With r2SCAN, we obtain for Tb<sub>2</sub>NiN<sub>2</sub> (No. 139) a bulk modulus B of 154 GPa. With PBE, we obtain for Ni<sub>6</sub>AlSe<sub>2</sub> (No. 119) (spin polarization neglected) a bulk modulus B of 130 GPa. With PBE, we obtain for KB<sub>6</sub> (No. 221) a bulk modulus B of 133 GPa. Calculations on Sc2CuGa3 (Pmm2) with r2SCAN yield a bulk modulus B of 96 GPa.